- SnGe₆Si (P3m1, no. 156), Al on the Sn site, 1-in-4 replacement: PBEsol (remark: doubtful) DOS within ~0.4 eV of E_F 0.090 states/eV per atom
- intermetallic Ti₂NbAl₃ (P-3m1, no. 164), (10-10) slab, 11.7 Å slab: PBEsol WF 4.13 eV
- WMoC₂ (tungsten molybdenum carbide) (P-6m2, no. 187), (11-20) slab, 4.3 Å slab: PBEsol WF 4.47 eV
- InGaO2, sheet: PBE DOS within ~0.4 eV of E_F 0.122 states/eV per atom
- In₂Ga₃AlP₆ (indium gallium aluminum phosphide) (P1, no. 1), neutral missing In atom (site 2 of 2), 24-atom simulation cell: PBEsol calculated largest gap near E_F 0.814 eV, calculated energy separation between the highest filled and lowest empty states 0.000 eV
- In₃As₂Sb (Cm, no. 8): PBE a-axis length 7.762 Å, lattice parameter b 13.45 Å, lattice parameter c 4.478 Å, volumetric mass density 5.359 g/cm3, average nearest-neighbor distance ⟨d_NN⟩ 2.709 Å, mean bond length at the Sb site for 4-fold coordination 2.848 Å
- GaAl₂AsSb₂ (P3m1, no. 156): PBE a-axis length 4.288 Å, lattice parameter c 10.49 Å, volumetric mass density 4.393 g/cm3, average nearest-neighbor distance ⟨d_NN⟩ 2.587 Å, minimum interatomic distance 2.494 Å
- ScInAl2O6 (R3): MACE-MPA-0 (machine-learned potential) V/N 10.3 Å3/atom
- intermetallic TiMo (Pm-3m, no. 221), Ta on the Mo site, 1-in-16 replacement: WC DOS within ~0.4 eV of E_F 1.434 states/eV per atom
- PbWS₄ (lead tungsten sulfide) (I4₁/a, no. 88), (001) slab, 3.9 Å slab: LDA E_vac − E_CBM 4.96 eV
- ScSbSeTe₂ (R3m, no. 160): rVV10 (remark: without LO-TO splitting) top zone-centre optical mode 231 cm⁻¹
- intermetallic WMo₂ (Fmmm, no. 69), (001) slab, 13.3 Å slab: PBE WF 4.14 eV